Calculated properties

DFT-r2SCAN run on Bi2AuNi (P-3m1, no. 164) finished: free-carrier plasma frequency = 5.64 eV, square root of the mean-square Fermi velocity = 7.92 ×10⁵ m/s, ρ_0λ product = 12.8 ×10⁻¹⁶ Ω m², minimum unscreened plasma frequency = 4.42 eV, maximum plasma frequency = 6.15 eV, electrical resistivity times electron mean free path (ρ·λ) for transport along the best axis = 11.0 ×10⁻¹⁶ Ω m²
r2SCAN+rVV10 run on WTaTe4 (Pmn2_1, no. 31) finished: free-carrier plasma frequency = 2.38 eV, square root of the mean-square Fermi velocity = 3.92 ×10⁵ m/s, ρ_0λ product = 36.1 ×10⁻¹⁶ Ω m², minimum unscreened plasma frequency = 1.29 eV, maximum plasma frequency = 3.34 eV, electrical resistivity times electron mean free path (ρ·λ) for transport along the best axis = 20.4 ×10⁻¹⁶ Ω m²
r2SCAN+rVV10 run on HfSiTe (P4/nmm, no. 129) finished: free-carrier plasma frequency = 3.68 eV, square root of the mean-square Fermi velocity = 7.57 ×10⁵ m/s, ρ_0λ product = 28.9 ×10⁻¹⁶ Ω m², minimum unscreened plasma frequency = 1.27 eV, maximum plasma frequency = 4.41 eV, electrical resistivity times electron mean free path (ρ·λ) for transport along the best axis = 20.6 ×10⁻¹⁶ Ω m²
DFT-r2SCAN run on ZnMg2 (Pnma, no. 62) finished: free-carrier plasma frequency = 6.59 eV, square root of the mean-square Fermi velocity = 9.44 ×10⁵ m/s, ρ_0λ product = 11.3 ×10⁻¹⁶ Ω m², minimum unscreened plasma frequency = 6.47 eV, maximum plasma frequency = 6.75 eV, electrical resistivity times electron mean free path (ρ·λ) for transport along the best axis = 11.2 ×10⁻¹⁶ Ω m²